DFT results

Calculations on Ba4SrS5 in Immm with HSE06 yield a calculated band gap of 3.15 eV.